Formula & Symmetry & Theory & Result \\
\hline
GeSiN2O & Cc & DFT-PBE & mean distance from Ge to its 4 nearest neighbours 1.827 Å \\
Hf2SiGeO8 & Fmm2 & DFT-PBEsol & mean distance from Ge to its 4 nearest neighbours 1.740 Å \\
BaZrAl4Si3Ge & Pm & DFT-PBE & mean distance from Ge to its 4 nearest neighbours 2.599 Å; mean distance from Si to its 4 nearest neighbours 2.536 Å \\
LiAlSiGeO$_{6}$ & C2, monoclinic & DFT-PBE & mean distance from Ge to its 4 nearest neighbours 1.765 Å; mean distance from Si to its 4 nearest neighbours 1.645 Å \\
GeSi2N4 & Pm & DFT-PBEsol & mean distance from Ge to its 4 nearest neighbours 1.825 Å \\
Sn$_{2}$SiGeS$_{8}$ & C2, monoclinic & DFT-PBE & mean distance from Ge to its 4 nearest neighbours 2.248 Å; mean distance from Sn to its 4 nearest neighbours 2.449 Å \\
SiGe$_{3}$N$_{4}$O$_{2}$ & P1, triclinic & DFT-PBE & mean distance from Ge to its 4 nearest neighbours 1.831 Å \\
Si$_{6}$GeC$_{5}$ & Cm, monoclinic & DFT-PBEsol & mean distance from Ge to its 4 nearest neighbours 2.126 Å; mean distance from C to its 4 nearest neighbours 1.881 Å \\
Ge$_{3}$Si$_{3}$N$_{8}$ & Pm, monoclinic & DFT-r2SCAN & mean distance from Ge to its 4 nearest neighbours 1.815 Å \\
ZrGe$_{2}$Si$_{3}$N$_{8}$ & Pm, monoclinic & DFT-PBE & mean distance from Ge to its 4 nearest neighbours 1.865 Å; mean distance from Zr to its 4 nearest neighbours 2.012 Å \\
GeCSi6 & Cm & DFT-PBE & mean distance from Ge to its 4 nearest neighbours 2.327 Å; mean distance from C to its 4 nearest neighbours 2.059 Å \\
SiGe$_{2}$N$_{4}$ & Imma, orthorhombic & DFT-PBEsol & mean distance from Ge to its 4 nearest neighbours 1.924 Å \\